First-principles data

cubic boron monoarsenide in F4̄3m, start: r²SCAN
functional: GW (G₀W₀@r2SCAN)
calculated energy band gap: 2.06 eV
experiment: band gap = 1.82 eV (zincblende)

high-temperature clinoenstatite (magnesium metasilicate) in C2/c
functional: DFT-HSE06
calculated energy band gap: 6.58 eV
experiment: MgSiO3 (enstatite, Pbca): band gap = 8.8 eV (300 K, normal-incidence specular reflectance)

Hf₂Se₄SnTe in P3m1
functional: r2SCAN+rVV10
calculated energy band gap: 0.00 eV

sphalerite (zinc monosulfide)
functional: DFT-r2SCAN
calculated energy band gap: 2.70 eV
experiment: band gap = 3.68 eV (zincblende, 300 K)

O₆Ra₂SrU in I4/m
functional: DFT-HSE06
calculated energy band gap: 4.20 eV

Li₂N₂Ti in Pmma
functional: DFT-HSE06
calculated energy band gap: 2.47 eV

BaThO₃ (barium thorium oxide) in Imma
functional: DFT-HSE06
calculated energy band gap: 5.10 eV

CdCl₄Tl₂ in P4/mmm
functional: DFT-HSE06
calculated energy band gap: 3.40 eV